Calculated properties

Q: What does optB88-vdW//rev-vdW-DF2 give for MeCpH adsorbed on Rh(111) (MeCpH: 1-methylcyclopentadiene) (remark: the same calculation in rev-vdW-DF2 missed its lab check on binding energies)?
A: The harmonic free energy of adsorption at 10 Pa (200 °C) is -0.89 eV, the harmonic free energy of adsorption at 10 Pa (300 °C) is -0.60 eV and the harmonic free energy of adsorption at 10 Pa (400 °C) is -0.31 eV.

Q: What does r²SCAN give for Cu3Au-type ScIr$_3$ (remark: not checked against measurements)?
A: The squared Drude plasma energy is 41.6 eV².

Task: estimate the CCSD(T)//ωB97X-D3(BJ) result for the gas-phase dissociative ionization e⁻ + MoMeCl3 → MoMeCl2 + Cl⁺ + 2 e⁻ (remark: not checked against measurements).
Answer: thermochemical threshold energy at 0 K 16.62 eV

Q: What does HSE06 on r²SCAN geometries give for an O atom (bonded to 1 In and 3 Zn; 3.80 Å from the defect) at an O vacancy holding two H (charge +2; as one H on metal and a hydroxyl; the missing O was bonded to 4 Zn; nearest metals Zn at 2.0 Å, Zn at 2.3 Å, Zn at 2.3 Å, Zn at 2.3 Å and Zn at 3.5 Å) in amorphous In-Ga-Zn-O (In:Ga:Zn = 1:1:4) (remark: such values missed their lab check; a learned potential made the glass)?
A: The quadrupole coupling C_Q of ¹⁷O is -2.59 MHz.

Q: What does r²SCAN give for an In atom (bonded to 6 O; 2.82 Å from the defect) at interstitial H (charge +1; as a hydroxyl; nearest metals Zn at 2.3 Å, In at 2.6 Å, In at 2.8 Å, In at 2.9 Å and Zn at 3.2 Å) in amorphous ternary oxide containing indium and zinc in a mole ratio of 1 to 2 (remark: such values missed their lab check, which had only other elements; a learned potential made the glass)?
A: The quadrupole coupling C_Q of ¹¹⁵In is 197 MHz and the field-gradient asymmetry η is 0.31.

Q: What does RPBE//rev-vdW-DF2 give for TiBr$_2$* + H* → TiBr* + HBr* on the Si-terminated C49-TiSi$_2$(021) surface (lattice parameters a < c < b) (remark: this method puts whole depositions too far uphill)?
A: The reaction energy (each species adsorbed separately) is 1.07 eV.

Task: estimate the r²SCAN result for an O atom (bonded to 3 Ga; to 3 Ga and 1 Zn without the defect; 3.31 Å from the defect) at an O vacancy (charge 0; the missing O was bonded to 1 Ga and 2 Zn; nearest metals Zn at 1.3 Å, Ga at 1.8 Å, Zn at 2.8 Å, Ga at 3.0 Å and Zn at 3.1 Å) in amorphous Ga-Zn oxide (Ga:Zn = 2:1) (remark: not checked against measurements; a learned potential made the glass; includes a lasting rearrangement of the glass; with the core hole its sign may differ).
Answer: initial-state O 1s binding-energy shift (relative to its element's mean in the defect-free film) -0.88 eV and initial-state O 1s binding-energy shift (relative to the same atom without the defect) -0.39 eV

Q: What does r²SCAN give for [1$\bar{1}$00] symmetric tilt grain boundary with (11$\bar{2}$6) boundary plane in hcp Re?
A: The radius of the largest interstitial hole, to the nearest nucleus is 2.06 Å.

Q: What does B2GP-PLYP-D3(BJ)//ωB97X-D3(BJ) give for the gas-phase dissociation YHEt2 → YEt2 + H (remark: not checked against measurements)?
A: The bond dissociation energy at 0 K is 3.06 eV.

Task: estimate the transition-state theory on rev-vdW-DF2//r²SCAN+rVV10 result for dimethylbis(methylcyclopentadienyl)hafnium adsorbed on AlN(0001), with NH2 on three in four of the top Al atoms and NH3 on the rest (1.00 nm² cell) (remark: not checked against measurements; the polar slab has an unscreened field).
Answer: Arrhenius activation energy of molecular desorption (250 °C) 0.55 eV, log10 of the rate constant of molecular desorption in s⁻¹ (150 °C) 10.9, log10 of the rate constant of molecular desorption in s⁻¹ (250 °C) 12.2 and log10 of the rate constant of molecular desorption in s⁻¹ (350 °C) 13.0

Q: What does ωB97M-V//ωB97X-D3(BJ) give for the gas-phase dissociation ZnCl2(OMe2)⁻ (in loosely held pieces) → ZnCl(OMe2)⁻ (as loosely held pieces) + Cl (remark: not checked against measurements)?
A: The dissociation energy at 0 K is 3.36 eV.

Task: estimate the RPBE-D3//r²SCAN+rVV10 result for PhSH adsorbed on bare monoclinic WO3(001) (intact molecule, surface coverage 0.92 nm^-2) (remark: not checked against measurements).
Answer: adsorption energy (negative if bound) -0.90 eV